Simulation summary

| compound | system | theory | remark | result |
|---|---|---|---|---|
| dicobalt hexacarbonyl tert-butylacetylene adsorbed on Si(100)-(2×1), with one NH2 and one H on each dimer, and every NH2 on the same side of the row | associative (non-dissociative) adsorption at 0.42 nm⁻² | rev-vdW-DF2//r²SCAN+rVV10 | not checked against measurements | E<sub>slab</sub>+ads − E<sub>slab</sub> − E<sub>ads</sub>,free -0.65 eV |
| trifluoroacetylacetone (enol) adsorbed on bare monoclinic ZrO2(-111) | coverage 0.75 per nm², intact | HSE06-D3//r²SCAN+rVV10 | not checked against measurements; at best metastable, as a reacted form is lower in r2SCAN+rVV10 | E<sub>slab</sub>+ads − E<sub>slab</sub> − E<sub>ads</sub>,free -2.39 eV |
| H<sub>2</sub>O<sub>2</sub> adsorbed on Mo(110) with a precoverage of 4.5 N(CH<sub>3</sub>)<sub>2</sub> nm⁻² | supercell area of 1.12 nm² | RPBE//rev-vdW-DF2 | the same calculation in rev-vdW-DF2 missed its lab check on clean surfaces | chemisorption or physisorption energy (negative if bound) 0.24 eV |
| Si(OEt)4 adsorbed on bare Cu2O(111) | associative (non-dissociative) adsorption at 0.81 nm⁻² | r²SCAN+rVV10 | not checked against measurements | E<sub>slab</sub>+ads − E<sub>slab</sub> − E<sub>ads</sub>,free -2.27 eV |
| adsorbed aniline on the bare (110) face of GaP | associative (non-dissociative) adsorption at 0.80 nm⁻² | rev-vdW-DF2//r²SCAN+rVV10 | the same calculation in r2SCAN+rVV10 missed its lab check | E<sub>slab</sub>+ads − E<sub>slab</sub> − E<sub>ads</sub>,free -1.28 eV |
| MgCp2 adsorbed on a free monolayer of WS2 | coverage 0.72 per nm², intact | rev-vdW-DF2//r²SCAN+rVV10 | not checked against measurements | E<sub>slab</sub>+ads − E<sub>slab</sub> − E<sub>ads</sub>,free -0.49 eV |
| RuF3 adsorbed on Al/Ru-terminated RuAl(110) | - | rev-vdW-DF2 | this method missed its lab check | chemisorption or physisorption energy (negative if bound) -5.39 eV; formation energy (reference species: Ru(s), HF(g), H<sub>2</sub>(g)) -0.95 eV |
| Al(N(CH3)2)3 adsorbed on Al-terminated θ-CuAl2(001) precovered with 2.2 Me-amd per nm² | 1.83 nm² cell, Me-amd: N,N'-dimethylacetamidinate | RPBE//rev-vdW-DF2 | the same calculation in rev-vdW-DF2 missed its lab check on clean surfaces; the layer rearranges into a higher form than its reference, and a lower one may exist; the layer has a lower arrangement that the search missed | chemisorption or physisorption energy (negative if bound) 1.17 eV; ΔΔE_ads vs. clean surface (positive = weaker binding) 2.24 eV |
| Si<sub>2</sub>H<sub>6</sub> on the Si-precovered (9.6 atoms nm⁻²), Si-terminated tetragonal WSi<sub>2</sub>(112) surface | supercell area of 1.24 nm² | rev-vdW-DF2 | this method missed its lab check on clean surfaces; the surface itself rearranges | chemisorption or physisorption energy (negative if bound) -0.67 eV; ΔΔE_ads vs. clean surface (positive = weaker binding) -0.28 eV |
| Ru(tmm)(CO)3 adsorbed on Ru(10-15) precovered with 2.4 tmm per nm² | 1.69 nm² cell, tmm: trimethylenemethane | RPBE//rev-vdW-DF2 | the same calculation in rev-vdW-DF2 missed its lab check on clean surfaces; a ligand is bound by another atom than usual | chemisorption or physisorption energy (negative if bound) 0.98 eV |
| NF3 adsorbed on bare Al(111) | coverage 0.91 per nm², intact | rev-vdW-DF2 | the same calculation in r2SCAN+rVV10 missed its lab check; at best metastable, as a reacted form is lower in r2SCAN+rVV10 | E<sub>slab</sub>+ads − E<sub>slab</sub> − E<sub>ads</sub>,free -0.13 eV |
| CH<sub>3</sub> on iPr-amd-precovered Al/Ni-terminated NiAl(110) (1.2 iPr-amd/nm²) | 1.64 nm² cell, iPr-amd: N,N'-diisopropylacetamidinate | r²SCAN+rVV10//rev-vdW-DF2 | the same calculation in rev-vdW-DF2 missed its lab check on clean surfaces | chemisorption or physisorption energy (negative if bound) -1.56 eV |
| Pt(CH2CHCH2)2 adsorbed on Pt(111) | - | optB88-vdW//rev-vdW-DF2 | the same calculation in rev-vdW-DF2 missed its lab check | chemisorption or physisorption energy (negative if bound) -3.29 eV; formation energy (reference species: Pt(s), CH<sub>4</sub>(g), H<sub>2</sub>(g)) 4.27 eV |
| GaMe3 adsorbed on GaN(0001), with H on three in four of the top Ga atoms | associative (non-dissociative) adsorption at 0.95 nm⁻² | rev-vdW-DF2//r²SCAN+rVV10 | not checked against measurements; the slab has an unscreened polarization field; at best metastable, as a reacted form is lower in r2SCAN+rVV10; a bond of the surface opens | E<sub>slab</sub>+ads − E<sub>slab</sub> − E<sub>ads</sub>,free -0.83 eV |
| SiCl<sub>4</sub> on Si-terminated TaSi<sub>2</sub>(10-12) with 15.7 F atoms per nm² preadsorbed | supercell area of 1.53 nm² | rev-vdW-DF2 | this method missed its lab check on clean surfaces; the surface itself rearranges; the layer rearranges into a lower form than its reference; the layer has a lower arrangement that the search missed; the search may have missed a lower arrangement of the layer; may include a further rebuilding of the surface | chemisorption or physisorption energy (negative if bound) -0.31 eV; ΔΔE_ads vs. clean surface (positive = weaker binding) 0.10 eV |
| SiMe3(NHSiMe3) adsorbed on amorphous HfO2 with 6.7 F per nm² | associative (non-dissociative) adsorption at 0.84 nm⁻² | rev-vdW-DF2//r²SCAN+rVV10 | not checked against measurements; one small patch, and a learned potential made the glass; the surface is metastable, as it has a lower form | E<sub>slab</sub>+ads − E<sub>slab</sub> − E<sub>ads</sub>,free -1.27 eV |
| hexafluoroacetylacetone (enol) adsorbed on bare hexagonal La2O3(0001) | coverage 0.83 per nm², intact | HSE06-D3//r²SCAN+rVV10 | not checked against measurements | E<sub>slab</sub>+ads − E<sub>slab</sub> − E<sub>ads</sub>,free -2.52 eV |
| InMe3 adsorbed on AlN(10-10), with one NH2 on each top Al and one H on each top N | associative (non-dissociative) adsorption at 1.08 nm⁻² | RPBE-D3//r²SCAN+rVV10 | not checked against measurements | E<sub>slab</sub>+ads − E<sub>slab</sub> − E<sub>ads</sub>,free -0.90 eV |
| Ir(EtCp)(cod) adsorbed on Ir(211) precovered with 7.7 O per nm² | 1.82 nm² cell, cod: 1,5-cyclooctadiene | optB88-vdW//rev-vdW-DF2 | the same calculation in rev-vdW-DF2 missed its lab check on clean surfaces | chemisorption or physisorption energy (negative if bound) -2.61 eV |
| adsorbed atomic Cl on Si-terminated CoSi<sub>2</sub>(111) precovered with N(CH<sub>3</sub>)<sub>2</sub> at 3.6 × 10¹⁴ cm⁻² | supercell area of 1.12 nm² | RPBE//rev-vdW-DF2 | the same calculation in rev-vdW-DF2 missed its lab check on clean surfaces | chemisorption or physisorption energy (negative if bound) -2.65 eV; ΔΔE_ads vs. clean surface (positive = weaker binding) 0.09 eV |
| Ta(CH3)3Cl2 adsorbed on Al-terminated Al3Ta(110) precovered with 17.2 Al per nm² | 1.4 nm² cell | optB88-vdW//rev-vdW-DF2 | the same calculation in rev-vdW-DF2 missed its lab check on clean surfaces | chemisorption or physisorption energy (negative if bound) -0.61 eV |
| Si2H6 adsorbed on Si-terminated IrSi(011) (axes b < a < c) precovered with 8.9 Cl per nm² | 1.57 nm² cell | RPBE//rev-vdW-DF2 | the same calculation in rev-vdW-DF2 missed its lab check on clean surfaces | chemisorption or physisorption energy (negative if bound) 0.17 eV |
| WF6 adsorbed on Ge(110), with one H on each top Ge atom | coverage 0.74 per nm², intact | RPBE-D3//r²SCAN+rVV10 | not checked against measurements; the gap nearly closes, so it's sensitive to the cell and method | E<sub>slab</sub>+ads − E<sub>slab</sub> − E<sub>ads</sub>,free -0.28 eV |
| iPrOH adsorbed on hydroxylated wurtzite ZnO(0001), with 5.6 bridging OH per nm² | associative (non-dissociative) adsorption at 0.92 nm⁻² | r²SCAN+rVV10 | not checked against measurements; the slab has an unscreened polarization field; at best metastable, as a reacted form is lower in r2SCAN+rVV10; a bond of the surface opens | E<sub>slab</sub>+ads − E<sub>slab</sub> − E<sub>ads</sub>,free -1.32 eV |